Li<sub>3</sub>AgHg<sub>2</sub>Si<sub>2</sub>Se<sub>8</sub> (space group P1) by r2SCAN (remark: doubtful: it includes the strain energy of another functional's geometry) -> energy of mixing from Li2HgSiSe4 and Ag2HgSiSe4 in the Pmn21 structure 0.001 meV/atom